monoclinic Cd3Zn3STe5 in Cm
functional: Stillinger-Weber (force field)
volume: 29.4 Å³/atom

orthorhombic Ag6Cl5I in Cmmm, fixed Na6Cl5I cell
functional: DFT-PBE
calculated smallest direct gap: 2.097 eV

tetragonal ordered Ba0.5Sr0.5ZrO3 in I-42m
functional: SevenNet-0 (machine-learned potential)
volume: 14.9 Å³/atom

Hf2Zr2C3N in R-3m
functional: PET-MAD-S 1.6 (machine-learned potential)
volume: 12.6 Å³/atom

CdZnS2 in P3m1
functional: Stillinger-Weber (force field)
volume: 22.2 Å³/atom

ZrIrSi2 in Pmn21, on the lattice of TiIrSi2
functional: revPBE
density of states within about 0.2 eV of the Fermi level: 0.427 states/eV per atom

orthorhombic Ru3Pt in Pmm2, +1.6% [010] uniaxial strain, lateral dimensions fixed
functional: DFT-PBEsol
calculated band gap: 0.00 eV

trigonal GeSc4Te7 in P-3m1
functional: rVV10
lowest optical phonon at the zone centre (negative if imaginary): 16.22 cm⁻¹

trigonal NaTi3Se6 in P-3m1
functional: PBE+D3(BJ)
volume: 20.4 Å³/atom

orthorhombic LaYAl2O6 in Imm2
functional: HSE06@PBE
calculated band gap: 6.09 eV

orthorhombic Pb3ZrTi2O9 in Pmm2, under biaxial strain of +1% in the (100) plane
functional: DFT-PBEsol
remark: doubtful
mean electron mass: 1.11 m_e

tetragonal ordered Hf0.5Ti0.5O2 in I-4m2, P = 10 GPa
functional: DFT-HSE06
calculated smallest direct gap: 4.197 eV